{"compound": "As2S2Se", "system": "sheet", "method": "optB86b-vdW", "IP [eV]": 5.8}
{"compound": "AgTlI2", "space_group": "I4/mcm", "system": "(100) surface, 8.2 Å film", "method": "DFT-HSE06", "IP [eV]": 6.6}
{"compound": "HfSn₄S₉Se", "system": "neutral missing sulfur atom (site 2 of 9) in a sheet, calculated in a cell of 30 atoms", "method": "optB88-vdW", "remark": "doubtful", "IP [eV]": 5.8}
{"compound": "MgZnO₂", "space_group": "P4̄m2, no. 115", "system": "(100) slab, slab thickness = 8.1 Å", "method": "r²SCAN+D3(BJ)-ATM", "IP [eV]": 5.7}
{"compound": "K2HOBr", "space_group": "P21/m", "system": "(100) surface, 19.0 Å film", "method": "DFT (LDA)", "IP [eV]": 4.8}
{"compound": "PbSn4S5", "space_group": "I4", "system": "(100) surface, 9.1 Å film", "method": "DFT (LDA)", "IP [eV]": 4.9}
{"compound": "Sc2TiO5", "space_group": "Cmcm", "system": "(001) surface, 10.0 Å film", "method": "vdW-DF3-opt1", "IP [eV]": 7.5}
{"compound": "cotunnite-type MnF₂", "system": "(001) slab, slab thickness = 13.7 Å", "method": "r²SCAN+rVV10", "remark": "not the ground state", "IP [eV]": 6.0}
{"compound": "KLi₂SbSe₄", "space_group": "I4̄2m, no. 121", "system": "(100) slab, slab thickness = 10.5 Å", "method": "DFT-r2SCAN", "IP [eV]": 6.1}
{"compound": "Hf₃S₄Te₂", "space_group": "C2/m, no. 12", "system": "2D form, 1-layer", "method": "rVV10", "IP [eV]": 5.1}
{"compound": "SnO2", "space_group": "Pnma", "system": "(100) surface, 9.2 Å film", "method": "r²SCAN+D3(BJ)", "IP [eV]": 7.2, "lab value": "SnO2 (P42/mnm): ionisation energy 7.9 eV (valence band maximum relative to vacuum)"}
{"compound": "CaOBr", "system": "substitutional chlorine impurity at the bromine site in a sheet, 1 of 8 replaced", "method": "DFT-HSE06", "remark": "doubtful", "IP [eV]": 8.2}
{"compound": "SrSiAs₂", "system": "film with its surfaces parallel to the (110) planes, around 10 Å in thickness, indices relative to the ordered structure's axes, outermost As exchanged for Sb", "method": "DFT-HSE06", "IP [eV]": 4.8}
{"compound": "MgZn₂O₃", "space_group": "Cc, no. 9", "system": "(010) slab, slab thickness = 4.8 Å", "method": "BEEF-vdW", "IP [eV]": 5.7}
{"compound": "YTlSeTe", "space_group": "P6̄m2, no. 187", "system": "(112̄0) slab, slab thickness = 4.2 Å", "method": "DFT-HSE06", "IP [eV]": 5.9}
{"compound": "Rb₄KI₅", "space_group": "I4/mmm, no. 139", "system": "(110) slab, slab thickness = 14.5 Å", "method": "DFT-PBEsol", "IP [eV]": 5.6}
{"compound": "ScNbO₄", "space_group": "C2/c, no. 15", "system": "(010) slab, slab thickness = 10.5 Å", "method": "TASK", "remark": "doubtful: the cells may differ in a second way, such as a distortion that only some of them made, so their differences needn't come from the stated change", "IP [eV]": 6.8}
{"compound": "Cd3Zn2S3Se2", "space_group": "Imm2", "system": "(100) surface, 4.0 Å film", "method": "DFT-r2SCAN", "IP [eV]": 5.9}
{"compound": "Zr₄S₇Se", "space_group": "Cm, no. 8", "system": "2D form, layer count 2", "method": "r²SCAN+D3(BJ)", "IP [eV]": 6.6}
{"compound": "scheelite-type ScVO4", "space_group": "I41/a", "system": "(001) surface, 13.2 Å film", "method": "DFT-PBEsol", "IP [eV]": 7.7}
{"compound": "InAl₂AsSb₂", "space_group": "Imm2, no. 44", "system": "(010) slab, slab thickness = 12.9 Å", "method": "WC", "IP [eV]": 4.8}
{"compound": "Ag₂CdSiSSe₃", "space_group": "Cm, no. 8", "system": "(010) slab, slab thickness = 12.2 Å", "method": "MS0", "IP [eV]": 5.8}
{"compound": "InGa₃N₄", "space_group": "I4̄2m, no. 121", "system": "(100) slab, slab thickness = 4.6 Å", "method": "r²SCAN+rVV10", "IP [eV]": 4.9}
{"compound": "BaSrBiAt", "space_group": "R3m, no. 160", "system": "(112̄0) slab, slab thickness = 7.5 Å", "method": "DFT-r2SCAN", "IP [eV]": 3.3}